tetragonal Cr5MgSe8 [#119], vanadium-on-Cr substitution (4-fold site), 1 in 10 by MACE-MPA-0 (machine-learned potential) => ΔE_sub -0.12 eV
InAlS2 [P-1] by DFT-r2SCAN => enthalpy of formation -0.97 eV atom⁻¹
monoclinic ordered Cd0.25Zn0.75Se0.5Te0.5 [#8] by DFT-r2SCAN => calculated minimum direct band gap 1.094 eV
trigonal Ag5Cu [#164], Pt-on-Cu substitution, 1 in 4 by TM (remark: doubtful: it includes the strain energy of another functional's geometry) => ΔE_sub -0.46 eV